First-principles data

Compound	System	Theory	Remark	Barrier to relative in-plane translation of the layers [meV per unit cell]	Interlayer slip barrier per unit interface area [meV Å⁻²]
parallel-aligned 2L GaS under interlayer sliding from AbbA-BccB to AbbA-CaaC stacking	2 GPa out-of-plane compression, bottom-to-top site notation, anions capitalized	rev-vdW-DF2	not checked against measurements; this method probably binds layers somewhat too strongly	28.63	2.550